When a single W adatom on 1 ML pseudomorphic Rh/Cu(111) is calculated with transition-state theory on RPBE (remark: not checked against measurements; the added element's arrangement is assumed; the prefactor is assumed, and may be tenfold off), the jump rate per path along the easiest diffusion direction at 25 °C is 8.7e+07 s⁻¹, the jump rate per path along the easiest diffusion direction at 100 °C is 1e+09 s⁻¹, the jump rate per path along the easiest diffusion direction at 250 °C is 1.9e+10 s⁻¹ and the jump rate per path along the easiest diffusion direction at 400 °C is 1e+11 s⁻¹.